Q: What does r²SCAN+rVV10 give for ZnInAsTe in Cc, #9 (spin-unpolarized)?
A: The crystal density is 5.65 g/cc and the atomization energy per atom is 2.89 eV per atom.

Task: estimate the DFT-r2SCAN result for Cu at an interstitial site (Cu_i) in Cr2Zr2TiO12 in C2/c, #15.
Answer: binding energy of a single interstitial Cu atom -0.09 eV, relaxation volume of one Cu interstitial -14.3 Å^3 and change in total magnetic moment of the cell on adding one Cu atom 1 Bohr magnetons

Task: estimate the DFT-HSE06 result for SrTh3CN3 in I4/mmm.
Answer: formation energy -1.06 eV per atom

Task: estimate the DFT-r2SCAN result for Ti4C3N in I4/mmm.
Answer: elastic shear modulus 212 GPa and E 505 GPa